We ran PET-OMAD-S (machine-learned potential) on ScIn4N5 [Cm] and found that its frequency of the lowest Γ-point optical mode (negative values denote imaginary frequencies) is 89.85 cm⁻¹.
We ran PET-OMat-S (machine-learned potential) on YScAgCu [No. 99] and found that its frequency of the lowest Γ-point optical mode (negative values denote imaginary frequencies) is 94.31 cm⁻¹.
When Ti5Ru4Pd [P4/mmm] is calculated with PBEsol, the frequency of the lowest Γ-point optical mode (negative values denote imaginary frequencies) is 65.78 cm⁻¹.
When WNi2 [No. 191] is calculated with MACE-MPA-0 (machine-learned potential), the frequency of the lowest Γ-point optical mode (negative values denote imaginary frequencies) is 104.4 cm⁻¹.
When ScZr2Ni2 [No. 127] is calculated with PBEsol, the frequency of the lowest Γ-point optical mode (negative values denote imaginary frequencies) is 65.72 cm⁻¹.
We ran PET-MAD-S 1.6 (machine-learned potential) on TaPd5Zn4 [No. 123] and found that its frequency of the lowest Γ-point optical mode (negative values denote imaginary frequencies) is 49.42 cm⁻¹.
We ran PBEsol on TaCoNiSi3 [R3m] and found that its frequency of the lowest Γ-point optical mode (negative values denote imaginary frequencies) is 127.0 cm⁻¹.
When VRh2Pt [No. 40] is calculated with PBEsol, the frequency of the lowest Γ-point optical mode (negative values denote imaginary frequencies) is 81.55 cm⁻¹.
When Ba5SSe4 [No. 71] is calculated with MACE-MPA-0 (machine-learned potential), the frequency of the lowest Γ-point optical mode (negative values denote imaginary frequencies) is 51.40 cm⁻¹.
When Mg2Pb3S3Se2 [No. 160] is calculated with PET-OMAD-S (machine-learned potential), the frequency of the lowest Γ-point optical mode (negative values denote imaginary frequencies) is 34.97 cm⁻¹.
When TaCoNi [No. 107] is calculated with PET-OMat-S (machine-learned potential), the frequency of the lowest Γ-point optical mode (negative values denote imaginary frequencies) is 170.6 cm⁻¹.
When KHBr2 [No. 194] is calculated with PBEsol, the frequency of the lowest Γ-point optical mode (negative values denote imaginary frequencies) is 10.06 cm⁻¹.
We ran MACE-MPA-0 (machine-learned potential) on Ta5Cr [No. 12] and found that its frequency of the lowest Γ-point optical mode (negative values denote imaginary frequencies) is 92.32 cm⁻¹.
We ran SevenNet-0 (machine-learned potential) on TiZn6 [R-3m] and found that its frequency of the lowest Γ-point optical mode (negative values denote imaginary frequencies) is 56.51 cm⁻¹.
We ran PBEsol on SrCaAg [C2/m] and found that its frequency of the lowest Γ-point optical mode (negative values denote imaginary frequencies) is 60.07 cm⁻¹.
We ran EAM (force field) on Zr2Co2Au [No. 127] (remark: doubtful: it relaxed to a cell whose proportions differ from the given one's by over 8%) and found that its frequency of the lowest Γ-point optical mode (negative values denote imaginary frequencies) is 57.20 cm⁻¹.